DFT results

CuAg₂VTe₄ [#111] by DFT (LDA) (remark: doubtful: the cell and its end members may not have kept one structure) => energy relative to the composition-weighted average of Cu₃VTe₄ and Ag₃VTe₄ in their P4̄3m forms -5.529 meV/atom